acetylacetone (enol) adsorbed on bare InAs(110), coverage 0.64 per nm², intact by r2SCAN+rVV10 -> min. d(O–In), adsorbate O to surface In 2.31 Å, largest-magnitude change in O-H bond length on adsorption (signed) -0.024 Å, largest-magnitude change in C-O bond length on adsorption (signed) 0.019 Å, maximum adsorption-induced C–C bond length change -0.015 Å
Cu(P(CH3)3)Cp adsorbed on Al/Cu-terminated θ-CuAl2(101) by optB88-vdW//rev-vdW-DF2 (remark: the same calculation in rev-vdW-DF2 missed its lab check; a bond is so stretched that an adsorbate may be little more than its pieces; some starts fell apart, so it may be short-lived) -> formation energy (against Cu(P(CH3)3)Cp(g)) -1.87 eV, energy of formation from Cu(s), CH4(g), PH3(g) and H2(g) 5.83 eV
Mo [Im-3m], ordered alloy with Cu on 1 of 16 Mo sites, neutral Mo15Cu cell of symmetry Pm-3m, in tension along [100], other stresses relaxed by r2SCAN -> d(Mo–Mo) (most elongated Mo–Mo bond, tensile strain ε = 0%) 3.155 Å, d(Mo–Mo) (most elongated Mo–Mo bond, tensile strain ε = 1%) 3.189 Å, d(Mo–Mo) (most elongated Mo–Mo bond, tensile strain ε = 2.5%) 3.241 Å, d(Mo–Mo) (most elongated Mo–Mo bond, tensile strain ε = 5%) 3.329 Å, d(Mo–Mo) (most elongated Mo–Mo bond, tensile strain ε = 7.5%) 3.416 Å, d(Mo–Mo) (most elongated Mo–Mo bond, tensile strain ε = 10%) 3.501 Å
near-interface H interstitial in the o-Hf0.5Zr0.5O2(100)/a-Al2O3 stack, interface 1, 6.5 Å deep in orthorhombic Hf0.5Zr0.5O2, binds 1 O when in charge state +1 and 1 Hf + 1 Zr when in charge state -1 by HSE06 (remark: one site in one model; the H stays a proton, with its electrons on the stack's own atoms; its depth differs with its charge; this method missed its lab check) -> effective correlation energy U_eff at charge state 0 -2.66 eV
N adsorbed on clean Si(100)-p(2×2) with tilted dimers, 10.2 atoms/nm², 1.18 nm² surface cell by rev-vdW-DF2//r2SCAN+rVV10 (remark: a rebuilt layer, which a real surface needn't reach; r2SCAN+rVV10 missed its lab check on level shifts) -> ΔE_vac vs. the unmodified surface (referenced to the potential deep in the slab) 0.11 eV
a single W adatom at an A step (with a square microfacet) of Ag(111) by r2SCAN+rVV10 (remark: the adatom is metastable, as it's lower once it enters or rearranges the surface) -> E_step − E_terrace (adatom at the lower step edge) -0.900 eV
α-cristobalite SiO2 (101) with silanol number αOH = 4.9 nm⁻² (single silanols), C atom (in C2H7GaN; bonded to 3 H and C) of the adsorbed product of the step O-GaEt2* + NH3 → O-GaEt(NH2)* + C2H6 (earlier: GaEt3 binds at O-H and loses Et as C2H6), adsorbate coverage of 0.61 per nm² by PBEsol ΔSCF on r2SCAN+rVV10 geometries (remark: its lab check passed, but had no case like this; the product may have lower forms) -> binding energy Eb of the carbon 1s level with respect to the vacuum level of the surface without adsorbates (calibrated to one measured line) 290.31 eV
α-aluminum(III) oxide, C on the O site neighboring Zr on the Al site (C_{O}–Zr_{Al}), charge -1, atom: Zr with 1 C at 1.96 Å and 5 O at 2.00 to 2.23 Å, part of the defect by r2SCAN ΔSCF (remark: such values missed their lab check, which had only other elements) -> Zr 3d core-level binding energy shift relative to substitutional Zr on the Al site in charge state +1 -3.33 eV, initial-state component of the Zr 3d XPS chemical shift, referenced to zirconium substituting for aluminum in the +1 charge state -3.00 eV, final-state component of the Zr 3d CLS (vs. Zr_Al with q = +1) -0.33 eV
monoclinic hafnium(IV) oxide, Si on the Hf site neighboring Sn on the Hf site (Si_{Hf}–Sn_{Hf}), charge -1, spin 1/2, about C1 symmetry, nucleus: O with 3 Hf at 2.16 to 2.21 Å, 1 Sn at 2.28 Å and 1 O at 2.48 Å, 2.28 Å from the atom with the most spin by r2SCAN on HSE06 geometries (remark: this charge is never the stable one) -> ¹⁷O quadrupolar coupling constant CQ -1.30 MHz, net spin within the atom's Voronoi cell 0.121 electrons
antipolar orthorhombic Pbca HfO2 with a neodymium cation fraction of 6.25% and a compensating oxygen-vacancy concentration of 1.56% of O sites, epitaxial constraint: polar phase (001), biaxial strain -2%, orientation of lowest energy for this phase, 1 SQS, Hf30Nd2O63 by HSE06 on r2SCAN+rVV10 geometries (remark: not checked against measurements; 4f levels left out) -> highest occupied level relative to that of the polar Pca2_1 film, aligned at the anions -0.12 eV, ΔE_CBM vs polar Pca21 film (anion alignment) 0.02 eV
clean InN(10-10) surface, reaction GaCl3(g) → GaCl2* + Cl* (dissociative adsorption; GaCl2 goes to the In atom and Cl to the N atom) at two top atoms that face each other across a trough (bare In and bare N), 1.61 nm² surface cell by HSE06-D3(BJ)//r2SCAN+rVV10 (remark: not checked against measurements; a carrier lies partly on the slab's underside) -> adsorption energy of the reactant before it reacts (negative values mean binding) -3.80 eV
thermal ALD of Ir on Ir(211) from Ir(hfac)(CO)2, then O2, doses: 10 Pa for 2 s then 100 Pa for 10 s, with 5 s purges, hfac: hexafluoroacetylacetonate by a mean-field microkinetic model on r2SCAN+rVV10//rev-vdW-DF2 (worse than guessing on published processes) (remark: this model missed its lab check; every site acts as a step edge in the model; the precursor already loosens a ligand as it lands; the model has no sink for the precursor's carbon, so any that stays limits growth; crowding rests on a rough rule) -> ALD window start temperature (temperature scan 50 to 400 °C) 400 °C
amorphous InZnO_x (In/Zn = 1/1), In atom (neighbours O at 2.16, 2.21, 2.23, 2.25 and 2.32 Å; H at 1.80 Å; nearest metal Zn at 2.98 Å; 1.8 Å from the defect) at interstitial H (charge -1; as H on metal; nearest metals In at 1.8 Å, In at 2.7 Å, Zn at 2.9 Å, In at 2.9 Å and Zn at 3.5 Å) by HSE06 ΔSCF on r2SCAN geometries (remark: not checked against measurements; a learned potential made the glass; the structure isn't a minimum in HSE06; usually not the lowest form at this charge; without the cell's charged background, about 0.2 eV higher per unit of positive charge) -> EB(In 3d) − ⟨EB(In 3d, defect-free film)⟩ -0.41 eV
single Au adatom at an A step (with a square microfacet) of Zn(0001) by transition-state theory on r2SCAN+rVV10 (remark: this method missed its lab check on barriers; only a scale, as the barrier is under 3 kT) -> intralayer hop rate per path on the terrace, 250 °C 1.4e+11 s⁻¹, intralayer hop rate per path on the terrace, 400 °C 2.2e+11 s⁻¹
the aqueous conversion of [Ce(C4H2O4)(H2O)8]⁺ (capped square antiprismatic, doublet, ligand bound by 1 carboxyl O) to [Ce(C4H2O4)(H2O)7]⁺ (dodecahedral, doublet, ligand bound by 1 carboxyl O), balanced by liquid water; ligand, in any protonation state: maleate by r2SCAN-D4/SMD//B3LYP-D4 with no outer waters (remark: not checked against measurements; Ce's f orbital was held fixed, which can move it by several kJ/mol) -> Gibbs energy change under standard-state conditions at 25 °C -5.0 kJ mol⁻¹
reaction Rh(acac)(cod)* + O* → Rh(cyclo[CCH2CH2CHCHCH2CH2CH])(acac)* + OH* on Rh(100), acac: acetylacetonate, cod: 1,5-cyclooctadiene by harmonic transition-state theory on optB88-vdW//rev-vdW-DF2 (remark: the same calculation in rev-vdW-DF2 missed its lab check on barriers) -> 200 °C forward rate constant per site at unit coverages, log10(k/s⁻¹) 8.0, 300 °C forward rate constant per site at unit coverages, log10(k/s⁻¹) 8.8, 400 °C forward rate constant per site at unit coverages, log10(k/s⁻¹) 9.3, log10 kb (s⁻¹ per site, unit coverages) at 300 °C 3.5
bare W(110) slab, C atom (in C6H18HfN3; bonded to 3 H and N; one of 6 alike) of the adsorbed product of the step Hf(NMe2)4 → Hf(NMe2)3* + NMe2*, adsorbate coverage of 0.88 per nm² by RPBE ΔSCF on r2SCAN+rVV10 geometries (remark: not checked against measurements; the product may have lower forms) -> core-level C 1s binding-energy shift (relative to C bonded to 3 H and N in gaseous Hf(NMe2)4, a mean over 8 such atoms, after adding the adsorbate-free surface's work function) -0.70 eV
HCOO adsorbed on Ru(0001) precovered with 11.8 F per nm², 1.02 nm² cell by rev-vdW-DF2 (remark: this method missed its lab check on clean surfaces) -> formation energy relative to H2O(g), CH4(g) and H2(g) 1.68 eV, ΔE_ads relative to the clean surface (positive = weaker adsorption) 1.01 eV
the aqueous conversion of [Ba(H2SiO4)(H2O)8] (distorted capped square antiprismatic, singlet, ligand bound by 1 O, protonated at O ×2) to [Ba(H3SiO4)(OH)(H2O)6] (dodecahedral, singlet, ligand bound by 1 O, protonated at O ×3), balanced by liquid water; ligand, in any protonation state: silicate by r2SCAN-D4/SMD//B3LYP-D4 with no outer waters (remark: not checked against measurements) -> Gibbs energy change under standard-state conditions at 25 °C 0.7 kJ mol⁻¹
zinc-blende CdTe [F-43m], interstitial Te, net spin 1 μB at charge +1 and 0 μB at charge 0 by HISS (remark: such values missed their lab check) -> Franck–Condon shift dFC in charge state +1, from the geometry of charge state 0 0.28 eV, mean number of phonons emitted (Huang–Rhys factor) on relaxing in charge state +1 from the charge 0 geometry 61, effective phonon energy ħΩ in charge state +1, along the +1/0 configuration coordinate 4 meV, Franck–Condon shift dFC in charge state 0, from the geometry of charge state +1 0.35 eV, mean number of phonons emitted (Huang–Rhys factor) on relaxing in charge state 0 from the charge +1 geometry 37, effective phonon energy ħΩ in charge state 0, along the +1/0 configuration coordinate 9 meV
4H-SiC(000-1), with one H on each top C atom, etch step (*Si)3CH + HF(g) → (*Si)3CF + H2(g) (HF replacing H), 0.98 nm² cell by r2SCAN+rVV10 (remark: on the hexagonally stacked one of this polytype's two terraces) -> final-state length of the newly formed C–F bond 1.46 Å
polar orthorhombic (Pca21) Hf0.5Zr0.5O2 with Lu on 6.25% of the cation sites and compensating vacancies on 1.56% of the O sites, (001) film at +2% biaxial strain, one quasi-random Hf15Zr15Lu2O63 cell, uniform polarization reversal through the tetragonal structure by r2SCAN+rVV10 (remark: not checked against measurements; the tetragonal structure is no minimum here, so the path may pass by others) -> energy of the switched state relative to the initial state, with the dopant sites unchanged 9.8 meV per formula unit, Ps along c (ΔP/2) 42.6 μC/cm2
beta-Ga2O3 [C2/m], N on O's site next to Zn on Ga's site, charge +3, spin 1/2, on the Ga site with 4 O at a mean 1.84 Å and the O site with 3 Ga at a mean 1.91 Å, about Cs symmetry, nucleus: Ga with 4 O at 1.78 to 1.97 Å, 2.64 Å from the atom with the most spin, mean of 2 alike by HSE06 (remark: the isotropic part lacks core polarization) -> ⁶⁹Ga principal hyperfine coupling constant (smallest in magnitude) 72.4 MHz, intermediate-magnitude principal value of the ⁶⁹Ga hyperfine tensor 74.9 MHz, principal value of A(⁶⁹Ga) with the greatest magnitude 91.5 MHz
amorphous GaZnO_x (Ga/Zn = 1/2), Zn atom (neighbours O at 1.88, 1.98 and 2.20 Å; H at 1.94 Å; nearest metal Zn at 2.59 Å; 1.68 Å from the defect) at an O vacancy holding one H (charge 0; as H on metal; the missing O was bonded to 1 Ga and 3 Zn; nearest metals Zn at 1.7 Å, Zn at 2.0 Å, Zn at 2.1 Å, Ga at 2.2 Å and Zn at 3.3 Å) by HSE06 on r2SCAN geometries (remark: a learned potential made the glass; this form is never the stable one in HSE06) -> s-projected atomic spin population (PAW sphere) 0.028 electrons, p-electron spin moment of the atom within its PAW sphere 0.032 electrons, d-projected spin population within the atomic PAW sphere 0.018 electrons
germanium (Ge) [Fd-3m], Se substituting for Ge at an undissociated screw dislocation, Burgers vector 1/2⟨110⟩, line along ⟨110⟩, core structure: glide set, reconstructed with a double period, one defect per 16.1 Å of line by r2SCAN -> shortest bond length of Se at the dislocation core in the 0 charge state 2.44 Å, Löwdin charge on Se at the dislocation core in charge state 0 -0.15 e, distance r from the core center, most stable site, charge state 0 0.8 Å, excess Voronoi volume of its most stable site in the clean dislocation core, for charge state 0 5.5 %
clean cubic TaN(100) in a distorted geometry, surface N atom (bonded to 4 Ta, and to Si of the adsorbate; 0.3 Å above the adsorbate-free surface's top heavy atom) beside reacted SiH3Cl (split into SiH2 (on N and Ta), H (on Ta) and Cl (on Ta)), adsorbate coverage of 0.65 per nm² by r2SCAN on r2SCAN+rVV10 geometries (remark: the thin slab distorts; the surface is metastable, as it has a lower form; other products may be lower) -> ground-state q_Bader(N) -1.83 e, final-state Bader charge of N, including the core-hole charge -1.52 e
lanthanum-doped Hf0.25Zr0.75O2 in the polar Pca2_1 phase, La on 12.5% of cation sites with compensating V_O on 3.12% of O sites, 0 GPa, Zr21Hf7La4O62 quasirandom supercell, single configuration, single domain, 1-axis on the long axis, 3-axis on the polarization vector as defined from cubic fluorite by PBEsol (remark: not checked against measurements; the polar phase is strongly distorted) -> d33 -0.6 pm/V, d31 0.6 pm/V, d32 -1.7 pm/V, d15 2.7 pm/V, d24 11.2 pm/V, d33,f piezo coefficient of a clamped thin film (c-axis direction) -1.02 pm/V
titanium diboride (TiB2) [P6/mmm], Fe on the Ti site (Fe_{Ti}), chemical potentials bounded by the elemental phases or spontaneous vacancy formation, competing compounds not considered by RPBE on r2SCAN geometries (remark: not checked against measurements; may not be converged with the cell's size) -> heat of solution of bulk iron at the Ti-rich limit 3.50 eV, heat of solution of bulk iron at the B-rich limit 0.39 eV
amorphous SiO2 on amorphous InGaZnO4, O atom (bonded to 3 Si at 1.76 to 1.81 Å; 4.7 Å from the defect's centre; 5.7 Å into the amorphous SiO2 from the other interface) at an O vacancy (charge +2; 3.0 Å into the amorphous SiO2 from the interface) in a stack by r2SCAN ΔSCF on HSE06 geometries (remark: atoms' shifts narrowly missed their lab check; one small model of the interface; includes a wider rearrangement of the stack; atoms move off their sites; includes this model's interface dipole; not converged with the cell's size) -> core-level shift (CLS) of O 1s from its mean binding energy inside the pristine (defect-free) amorphous InGaZnO4 4.59 eV
β-Si3N4(0001) surface terminated with 6.0 NH2 and 6.0 NH per nm², band of the wag of NH2 bonded to Hf (mixed with the torsion of NH2 bonded to Hf; 3 modes per cell) at the reacting site after the step N-HfCl(NH2)2* + NH3 → N-Hf(NH2)3* + HCl (earlier: HfCl4 binds at N-H and loses Cl as HCl, then NH3 replaces the grafted group's Cl with NH2, releasing HCl (twice)), cell area 1.5 nm² by r2SCAN+rVV10 (remark: such values missed their lab check in r2SCAN+rVV10; the product may have lower forms; less sure, as it couples to atoms that were held) -> lowest harmonic frequency in the band 423 cm⁻¹, upper end of the band's harmonic frequency range 482 cm⁻¹
copper (Cu) [Fm-3m], brittle cleavage along a (111) sheet of Ag solutes occupying Cu lattice sites, silver sheet concentration 9.04/nm², equivalent to 1 in every 2 primitive planar cells, neutral supercell, split at an interlayer distance of 2.06 Å by PBEsol on rescaled r2SCAN geometries (remark: the same calculation in r2SCAN missed its lab check) -> change in relaxed work of separation per Ag atom (bulk-to-surface segregation energy, negative if embrittling) -0.45 eV, relaxed (W_sep − W_sep,pure)/W_sep,pure -19.9 %
amorphous In-Ga-Zn oxide (In:Ga:Zn = 2:1:2), O atom (bonded to 2 In and 1 Zn; 1.71 Å from the defect) at interstitial H (charge -1; as a hydroxyl; nearest metals Zn at 2.5 Å, In at 2.7 Å, In at 2.8 Å, In at 3.0 Å and Zn at 3.1 Å) by LAK on r2SCAN geometries (remark: such values missed their lab check; a learned potential made the glass; metals trap two of the electrons, and in HSE06 such forms are almost never as stable as charge +1; includes a lasting rearrangement of the glass) -> ¹⁷O QCC (C_Q) 4.04 MHz